Computed values

formula	case	method	remark	net Co growth per cycle (100 °C) [atoms/nm²]	net Si growth per cycle (100 °C) [atoms/nm²]
thermal ALD of CoSi on Co/Si-terminated CoSi(100) using Co$_{2}$(CO)$_{8}$, SiHCl$_{3}$ and H$_{2}$ in sequence	doses: 10 Pa for 2 s then 100 Pa for 10 s then 100 Pa for 10 s, with 5 s purges	a mean-field microkinetic model on rev-vdW-DF2 (worse than guessing on published processes)	this model missed its lab check; growth from the precursor alone may be false; the model has no sink for the precursor's carbon, so any that stays limits growth; self-limited growth, off the film's composition, with solid SiO2 favoured	1.9	0.032